{"formula": "trigonal Mg3S2Te", "sg": "P3m1, #156", "xc": "SevenNet-0 (machine-learned potential)", "Voigt–Reuss–Hill shear modulus [GPa]": 16.61, "VRH-averaged elastic modulus E [GPa]": 44.12, "elastic modulus C11 [GPa]": 70.42, "elastic modulus C12 [GPa]": 33.11, "elastic modulus C13 [GPa]": 26.48, "elastic modulus C33 [GPa]": 72.11}
{"formula": "monoclinic ordered MnGeSe1.5Te0.5", "sg": "Pm, #6", "case": "-2.4% uniaxial strain along [100], other dimensions held", "xc": "rev-vdW-DF2", "magnetic moment [Bohr magnetons per atom]": 1.19}